- LaIn2ScO6 (R3): DFT (PBEsol) mixing enthalpy with respect to R3 In3ScO6 and R3 La3ScO6 -2.609 meV atom⁻¹